Simulation summary

| formula | space group | system | functional | shortest Cl-B distance [Å] | distance of Cl from the nearest ideal B site [Å] |
|---|---|---|---|---|---|
| HfB$_{2}$ (hafnium diboride) | P6/mmm | Cl$_{\mathrm{i}}$ center, most stable site, Cl next to 2 B | DFT-r2SCAN | 1.65 | 1.08 |